DFT results

(021)-oriented Tc2Mo2Ti3 surface (Cmcm) by r2SCAN -> electron work function 4.05 eV